Calculated properties

Calculations on Hg2Cd (I4/mmm) with r2SCAN yield an average volume per atom of 24 A^3/atom.